RbAc2CuTeSe3 [Cmcm], element: Rb
functional: PBEsol, harmonic
PBEsol rms displacement of Rb along one axis at 298 K: 0.175 Å